Task: estimate the r2SCAN+rVV10 result for orthorhombic GdScO$_3$(001) deposited on ReO3-type ScF$_3$(110).
Answer: ideal work of separation (W$_{sep}$) 2.42 J/m^2, d$_{min}$ (film–substrate) 1.96 Å and interface dipole potential -2.56 eV

Q: What does r2SCAN+rVV10 give for cubic Mg$_2$Ge(111) deposited on B3 BeTe(110)?
A: The ideal work of separation (W$_{sep}$) is 0.381 J/m^2, the d$_{min}$ (film–substrate) is 2.42 Å and the interface dipole potential is -0.654 eV.